[transition-state theory on rev-vdW-DF2//r²SCAN+rVV10] amorphous HfO2 with 6.7 OH per nm², reaction [C4H9S]* + Hf(NEtMe)4 → NEtMe* + [C4H9S]Hf(NEtMe)3 (Hf(NEtMe)4 = tetrakis(ethylmethylamido)hafnium) at a full inhibitor layer of butanethiol (bound by BuSH + OH* → C4H9S* + H2O; 3.3 per nm²), 1.19 nm² cell, gas at 10 Pa (remark: not checked against measurements; from a constrained structure, not a true saddle; one patch of a glass that a learned potential made; with estimated vibrations): log10 of the net rate per site in s⁻¹ at 150 °C, ignoring competing reactions = -13.4, log10 of the net rate per site in s⁻¹ at 250 °C, ignoring competing reactions = -12.3, log10 of the net rate per site in s⁻¹ at 350 °C, ignoring competing reactions = -11.4
[transition-state theory on r²SCAN+rVV10] bare Ru(0001) surface, reaction Ru(cymene)(chd) → Ru(cymene)* + chd* (Ru(cymene)(chd) = (1,3-cyclohexadiene)(p-cymene)ruthenium) at a full inhibitor layer of butanethiol (bound by BuSH → C4H9S* + ½ H2; 5.7 per nm²), 1.57 nm² cell, gas at 10 Pa (remark: not checked against measurements; a surface atom is drawn up, over an unknown barrier; from a constrained structure, not a true saddle; its electronic state is in doubt; the final products' energy is unknown; with estimated vibrations): log10 of the net rate per site in s⁻¹ at 150 °C, ignoring competing reactions = -97.5, log10 of the net rate per site in s⁻¹ at 250 °C, ignoring competing reactions = -79.4, log10 of the net rate per site in s⁻¹ at 350 °C, ignoring competing reactions = -67.1
[transition-state theory on optB88-vdW//r²SCAN+rVV10] SiOCH, modeled as methylated amorphous SiO2 with 2.8 Si-CH3 and 1.4 OH per nm², reaction O-[C4H12NSi]* + Ru(EtCp)(NC4H4) → O-Ru(NC4H4)* + [C4H12NSi]EtCp (Ru(EtCp)(NC4H4) = (ethylcyclopentadienyl)(pyrrolyl)ruthenium) at a full inhibitor layer of bis(dimethylamino)dimethylsilane (bound by SiMe2(NMe2)2 + H* → SiC4H12N* + C2H7N; 0.7 per nm²), 1.45 nm² cell, gas at 10 Pa (remark: not checked against measurements; a higher saddle may lie on the way; no saddle was found; one patch of a glass that a learned potential made; the products lie above the transition state; the slab may have a lower form; with estimated vibrations): log10 of the net rate per site in s⁻¹ at 150 °C, ignoring competing reactions = -38.8, log10 of the net rate per site in s⁻¹ at 250 °C, ignoring competing reactions = -30.4, log10 of the net rate per site in s⁻¹ at 350 °C, ignoring competing reactions = -24.8
[transition-state theory on rev-vdW-DF2//r²SCAN+rVV10] NH2/NH-terminated amorphous Si3N4 (4.3 NH2/nm², 4.3 NH/nm²), reaction [C5H9O2]* + HfCl4 → Cl* + [C5H9O2]HfCl3 at a full inhibitor layer of pivalic acid (bound by tBuCOOH + NH2* → C5H9O2* + NH3; 3.4 per nm²), less one molecule per cell,, 1.16 nm² cell, gas at 10 Pa (remark: not checked against measurements; an unconfirmed saddle; its edge-sharing tetrahedra may be unusually reactive; one patch of a glass that a learned potential made; the slab has a lower form; with estimated vibrations): log10 of the net rate per site in s⁻¹ at 150 °C, ignoring competing reactions = -10.8, log10 of the net rate per site in s⁻¹ at 250 °C, ignoring competing reactions = -9.1, log10 of the net rate per site in s⁻¹ at 350 °C, ignoring competing reactions = -7.9
[transition-state theory on optB88-vdW//r²SCAN+rVV10] clean (100)-oriented TiN surface, reaction MeSH → CH3S* + H* (by C-H scission, with the H going to the surface's N; MeSH = methanethiol), 1.16 nm² cell, gas at 10 Pa (remark: r2SCAN+rVV10 missed its lab check on sticking probabilities; the product can fall back, so it assumes a further step that takes 1 s; with estimated vibrations): log10 of the net rate per site in s⁻¹ at 150 °C, ignoring competing reactions = -16.6, log10 of the net rate per site in s⁻¹ at 250 °C, ignoring competing reactions = -15.8, log10 of the net rate per site in s⁻¹ at 350 °C, ignoring competing reactions = -15.3, log10 of the net rate per site in s⁻¹ at 450 °C, ignoring competing reactions = -14.8
[transition-state theory on r²SCAN+rVV10] bare W(110) surface, reaction Hf(MeCp)2Me(OMe) → Hf(MeCp)2(OMe)* + Me* (Hf(MeCp)2Me(OMe) = methoxo(methyl)bis(methylcyclopentadienyl)hafnium) at a full inhibitor layer of trimethoxy(propyl)silane (bound by Si(nPr)(OMe)3 → SiC5H13O2* + CH2O* + ½ H2; 2.0 per nm²), less one molecule per cell,, 1.48 nm² cell, gas at 10 Pa (remark: not checked against measurements; from a constrained structure, not a true saddle; other bonds change too; the product can fall back, so it assumes a further step that takes 1 s; the reference layer relaxed to a lower form; with estimated vibrations): log10 of the net rate per site in s⁻¹ at 150 °C, ignoring competing reactions = -2.8, log10 of the net rate per site in s⁻¹ at 250 °C, ignoring competing reactions = -2.1, log10 of the net rate per site in s⁻¹ at 350 °C, ignoring competing reactions = -2.8
[transition-state theory on rev-vdW-DF2//r²SCAN+rVV10] bare Mo(110) surface, reaction MoCl5 → MoCl4* + Cl* at a full inhibitor layer of benzenethiol (bound by PhSH → C6H5* + S* + ½ H2; 2.0 per nm²), less one molecule per cell,, 1.54 nm² cell, gas at 10 Pa (remark: not checked against measurements; from a constrained structure, not a true saddle; other bonds change too; the product can fall back, so it assumes a further step that takes 1 s; with estimated vibrations): log10 of the net rate per site in s⁻¹ at 250 °C, ignoring competing reactions = 3.7, log10 of the net rate per site in s⁻¹ at 400 °C, ignoring competing reactions = 3.0, log10 of the net rate per site in s⁻¹ at 550 °C, ignoring competing reactions = 2.4
[transition-state theory on optB88-vdW//r²SCAN+rVV10] a-Al2O3 (7.2 OH/nm²), reaction Ru(tmm)(CO)3 → Ru(tmm)(CO)2* + CO (Ru(tmm)(CO)3 = tricarbonyl(trimethylenemethane)ruthenium) at a full inhibitor layer of ethanol (bound by EtOH + OH* → C2H5O* + H2O; 5.4 per nm²), less one molecule per cell,, 1.11 nm² cell, gas at 10 Pa (remark: not checked against measurements; a product has no bond to the surface, and might desorb; no saddle was found; one patch of a glass that a learned potential made; the products lie above the transition state; the slab has a lower form; with estimated vibrations): log10 of the net rate per site in s⁻¹ at 150 °C, ignoring competing reactions = -20.9, log10 of the net rate per site in s⁻¹ at 250 °C, ignoring competing reactions = -16.8, log10 of the net rate per site in s⁻¹ at 350 °C, ignoring competing reactions = -14.0
[transition-state theory on r²SCAN+rVV10] bare Cu(111) surface, reaction C6H6N* + H2 → aniline + H* at a full inhibitor layer of aniline (bound by aniline → C6H6N* + ½ H2; 5.4 per nm²), 1.48 nm² cell, gas at 10 Pa (remark: this method missed its lab check on layers' densities and losses; a higher saddle may lie on the way; the loss may only thin the layer): log10 of the net rate per site in s⁻¹ at 150 °C, ignoring competing reactions = -4.6, log10 of the net rate per site in s⁻¹ at 250 °C, ignoring competing reactions = -3.2, log10 of the net rate per site in s⁻¹ at 350 °C, ignoring competing reactions = -2.3, log10 of the net rate per site in s⁻¹ at 450 °C, ignoring competing reactions = -1.6